Simulation summary

Task: estimate the rev-vdW-DF2 result for the band of the wag of SiH2 bonded to two Ge (mixed with the bend of SiH bonded to Cl and two Ge; one mode per cell) at the reacting site before the step Cl* + H* → HCl(g) (with both atoms from the first of two neighbouring top atoms that aren't dimerised (SiH-Cl and SiH-H); each site atom also has an outer H) on otherwise H-covered Ge(001)-2×1, with its top layer of Si (computational cell 2.6 nm² in area) (remark: not checked against measurements).
Answer: IR band intensity per simulation cell (electric field along the surface normal) 0.0 km/mol

Task: estimate the r2SCAN+rVV10 result for the reaction HfCp2Me2 → Hf(C5H5)2Me* + Me* (HfCp2Me2 = bis(cyclopentadienyl)dimethylhafnium) at a full inhibitor layer of ethanol (bound by EtOH → C2H5O* + ½ H2; 6.7 per nm²) on clean W(110) (1.48 nm² of surface per supercell) (remark: its electronic state is in doubt; the inhibitors move aside, over an unknown barrier).
Answer: reacting Hf···C separation at the transition state 3.53 Å and reacting C···W separation at the transition state 3.28 Å

Task: estimate the PBEsol on HSE06 geometries result for an interstitial fluorine atom (F(i)) in IGZO (space group P2/m) (Ga and Zn ordered in rows, charge +2, spin 3/2, about Cs symmetry, nucleus: F with 1 Ga at 1.92 Å and 2 Zn at 1.99 to 2.00 Å, part of the defect, 4.45 Å from the atom with the most spin) (remark: in a test radical the isotropic part was over 25% off the all-electron value).
Answer: ¹⁹F isotropic hyperfine interaction A_iso -7.73 MHz and ¹⁹F axial hyperfine parameter (A∥ − a_iso)/2 -15.3 MHz

Q: What does RPBE on r2SCAN+rVV10 geometries give for single Re atom on freestanding 1T-HfS2 monolayer with two S vacancies at nearest sites on opposite faces (remark: not checked against measurements; leaving the opening costs more)?
A: The through-plane migration barrier across the sheet from the landing site is 1.23 eV.

Q: What does CCSD(T)//ωB97X-D3(BJ) give for electron-impact ion-pair formation from gas-phase GeF2Cl giving GeF2⁺ and Cl⁻ (remark: not checked against measurements)?
A: The reaction threshold energy from thermochemistry at 0 K is 9.64 eV.

Q: What does r2SCAN-D4/SMD//B3LYP-D4 give for Si–H bond cleavage by H2O in the Si(GeH3)2F–H cluster model of SiGe in aqueous solution (+3 explicit H2O, pure H2O, associative) (remark: this method missed its lab check; the change with temperature is unreliable)?
A: The lg(k/s⁻¹) per bond from Eyring theory in pure H2O at 80 °C is 2.7 and the lg(k/s⁻¹) per bond from Eyring theory in pure H2O at 160 °C is 2.9.

Q: What does optB88-vdW//r2SCAN+rVV10 give for an inhibitor layer of aniline (bound by aniline + OH* → C6H6N* + H2O) on wurtzite-phase ZnO(0001) hydroxylated to a coverage of 5.6 bridge-bonded OH per nm² (1.44 nm² of surface per supercell) (remark: r2SCAN+rVV10 missed its lab check on layers' densities and losses)?
A: The mean reaction energy of the molecules added between 0 and 0.7 per nm² is -0.11 eV, the mean reaction energy of the molecules added between 0.7 and 1.4 per nm² is -0.15 eV, the mean reaction energy of the molecules added between 1.4 and 2.1 per nm² is -0.26 eV, the mean reaction energy of the molecules added between 2.1 and 2.8 per nm² is -0.42 eV, the mean reaction energy of the molecules added between 2.8 and 3.5 per nm² is 0.24 eV and the mean reaction energy of the molecules added between 3.5 and 4.2 per nm² is 0.11 eV.

Q: What does r2SCAN on HSE06 geometries give for P on Si's site next to interstitial O in α-quartz SiO2 (space group P3221) (charge 0, spin 1/2, about C2 symmetry, nucleus: Si with 4 O at 1.61 to 1.62 Å, 3.26 Å from the atom with the most spin, mean of 2 alike) (remark: the isotropic part lacks core polarization)?
A: The isotropic ²⁹Si hyperfine parameter A_iso is -0.03 MHz and the axial component b of the ²⁹Si hyperfine tensor (A∥ = a + 2b) is -0.35 MHz.